Computed values

crystal & space group & system & functional & band gap of the HSE06 run from which G0W0 starts [eV] \\
\hline
Cu1 Fe1 La2 O6 & R-3, #148 & start: HSE06 & DFT (HSE06) & 1.39 \\
Ba2 Cu2 O10 Pt1 Sr1 Y2 & C2/m, #12 & - & DFT (HSE06) & 3.55 \\
Li2MgIn2VO6 & C2/m & start: HSE06 & DFT (HSE06) & 1.39 \\
Cd4 Cu1 O5 & I4/m, #87 & start: HSE06 & DFT (HSE06) & 1.03 \\
Cu2 In2 Mn1 O6 Zn1 & Pm, #6 & start: HSE06 & DFT (HSE06) & 1.75 \\
Cu2 Ni1 O4 & C2/c, #15 & - & DFT (HSE06) & 1.52 \\
Hg1 Ni1 O6 Ti2 & R-3, #148 & start: HSE06 & DFT (HSE06) & 3.48 \\
Ca1 F6 Mn2 & P-3m1, #164 & start: HSE06 & DFT (HSE06) & 5.75 \\
MgFe2Al2GeV2O12 & R3 & start: HSE06 & DFT (HSE06) & 1.66 \\
Mo1 O3 Y1 & Pnma, #62 & - & DFT (HSE06) & 2.86 \\
CuMg4Ni3O8 & C2/m & start: HSE06 & DFT (HSE06) & 3.13 \\
Li4 Nb1 O5 & C2/c, #15 & - & DFT (HSE06) & 2.69 \\
Cu2CoO2 & Cccm & start: HSE06 & DFT (HSE06) & 2.41 \\
Ge2 O6 Sr1 V1 & C2, #5 & - & DFT (HSE06) & 2.50 \\
Mg3Ni3Fe2O9 & P31m & start: HSE06 & DFT (HSE06) & 3.21 \\
trirutile-type nickel antimonate & - & start: HSE06 & DFT (HSE06) & 2.86 \\
Cu1 Hg1 O2 & P21/c, #14 & start: HSE06 & DFT (HSE06) & 2.53 \\
CaCuO2 & P4/mmm & - & DFT (HSE06) & 2.44 \\
Mg1 O6 V1 Zn4 & C2/m, #12 & start: HSE06 & DFT (HSE06) & 1.04 \\
ZnFeO2 & Pmc21 & - & DFT (HSE06) & 0.96 \\
Fe3In2O6 & P-1 & start: HSE06 & DFT (HSE06) & 1.41 \\
Cd3 Cu2 O5 & Immm, #71 & - & DFT (HSE06) & 1.49 \\
Cu3InO6 & Cmmm & - & DFT (HSE06) & 1.84 \\
copper(III) oxide & R-3c, #167 & - & DFT (HSE06) & 2.10 \\